Formula	Symmetry	System	Method	Remark	Result
reaction TaH2Cp2* → TaH2(Cp)* + (Cp)* on N-terminated ε-TaN(10-11)	-	-	optB88-vdW//rev-vdW-DF2	the same calculation in rev-vdW-DF2 missed its lab check; an adsorbate's ring lies on the surface, and has nearly left its metal	E$_a$ from the adsorbed reactant 0.33 eV
tungsten (W)	Pm$\bar{3}$n	solute Sn atoms	RPBE on r²SCAN geometries	the same calculation in r2SCAN missed its lab check on differences between solutes	equilibrium E$_a$ for diffusion via vacancies, from the ground-state site 5.85 eV